| Compound | Symmetry | Case | Theory | Remark | Dipole moment per step-edge period μ$_{step}$ (positive for a work function decrease) [D] |
|---|---|---|---|---|---|
| NiAl | Pm-3m | step along [011] on the Al-ended (100) surface, unreconstructed, one layer high, from the vicinal (6 -1 1) surface with terraces 12.2 Å wide, lowest-energy edge termination in PBEsol at midway chemical potentials, whose least coordinated atom is Al with 7 neighbours, with 1 fewer Al atom per period than the crystal and its terraces would have | r2SCAN+rVV10 on rescaled PBEsol geometries | such dipoles came out smaller than the few measured ones | -0.197 |
| Rh | #225 | [010] step on the (100) surface, unreconstructed, one layer high, from the vicinal (401) surface with terraces 7.5 Å wide | RPBE on rescaled PBEsol geometries | such dipoles came out smaller than the few measured ones | 0.214 |
| Ru | P63/mmc | step along [-12-10] (that of faces tilted towards (0001)) on the (10-11) surface, unreconstructed, terrace ending in a close pair of planes, one layer high, from the vicinal (20-23) surface with terraces 10.8 Å wide, second lowest-energy edge termination in PBEsol, whose least coordinated atom is Ru with 7 neighbours | r2SCAN+rVV10 on rescaled PBEsol geometries | run without spin, though a magnetic state lies lower; such dipoles came out smaller than the few measured ones | 0.203 |
| TiN | Fm-3m | step along [011] on the (100) surface, unreconstructed, one layer high, from the vicinal (7 -1 1) surface with terraces 10.4 Å wide, lowest-energy edge termination in PBEsol at midway chemical potentials, whose least coordinated atom is N with 3 neighbours, with 0.5 more N atoms per period than the crystal and its terraces would have | GGA-PBEsol | such dipoles came out smaller than the few measured ones | -0.600 |
| Cu | Fm-3m | open step along [11-2] on the (111) surface, unreconstructed, one layer high, from the vicinal (132) surface with terraces 5.0 Å wide | r2SCAN+rVV10 on rescaled PBEsol geometries | such dipoles came out smaller than the few measured ones | 0.268 |
| WSi2 | - | step along [1-10] on the (110) surface, C11b structure, unreconstructed, one layer high, from the vicinal (2 2 -1) surface with terraces 15.6 Å wide, second lowest-energy edge termination in PBEsol at midway chemical potentials, whose least coordinated atom is Si with 5 neighbours, stoichiometric | GGA-PBEsol | such dipoles came out smaller than the few measured ones | -0.215 |
| Mo | #229 | [0$\bar{1}$1] step (for a miscut toward (100)) on the (211) surface, unreconstructed, one layer high, from the vicinal (411) surface with terraces 4.5 Å wide | LDA on rescaled PBEsol geometries | such dipoles came out smaller than the few measured ones | 0.138 |
| CoSi$_2$ | - | A-type step on the (111) surface, fluorite structure, unreconstructed, terrace ending in a whole Si-Co-Si layer, one layer high, from the vicinal (113) surface with terraces 5.4 Å wide, third lowest-energy edge termination in PBEsol at midway chemical potentials, whose least coordinated atom is Co with 4 neighbours, with 1 fewer Si atom per period than the crystal and its terraces would have | r2SCAN+rVV10 on rescaled PBEsol geometries | such dipoles came out smaller than the few measured ones | 0.689 |
| Ir | Fm-3m | step along [010] on the (100) surface, unreconstructed, one layer high, from the vicinal (501) surface with terraces 9.6 Å wide | r2SCAN+rVV10 on rescaled PBEsol geometries | such dipoles came out smaller than the few measured ones | 0.295 |
| Al | #225 | open ledge with line direction [11$\bar{2}$] on the (111)-oriented surface, unreconstructed, one layer high, from the vicinal (243) surface with terraces 8.5 Å wide | GGA-PBEsol | such dipoles came out smaller than the few measured ones | -0.086 |
| MoSi$_2$ | - | [1$\bar{1}$0] step on the (110) surface, C11b structure, unreconstructed, one layer high, from the vicinal (1 1 -1) surface with terraces 7.8 Å wide, lowest-energy edge termination in PBEsol at midway chemical potentials, whose least coordinated atom is Si with 5 neighbours, with 1 more Si atom per period than the crystal and its terraces would have | LDA on rescaled PBEsol geometries | such dipoles came out smaller than the few measured ones | -0.111 |
| RuAl | #221 | step (edge ∥ [011]) on the (100) surface (Al termination), unreconstructed, one layer high, from the vicinal (5 -1 1) surface with terraces 10.5 Å wide, third lowest-energy edge termination in PBEsol at midway chemical potentials, whose least coordinated atom is Al with 7 neighbours, with 1 fewer Al atom per period than the crystal and its terraces would have | GGA-PBEsol | such dipoles came out smaller than the few measured ones | -0.895 |